Computed values

InScZnO4 [R3m] | SevenNet-0 (machine-learned potential) | bulk modulus 146 GPa
HfZrGe2O8 [P422] | MACE-MPA-0 (machine-learned potential) | bulk modulus 223 GPa
Ta10NbV [C2/m] | PET-OMAD-S (machine-learned potential) | bulk modulus 173 GPa
Cd4SeS3 [P-43m] | SevenNet-0 (machine-learned potential) | bulk modulus 48 GPa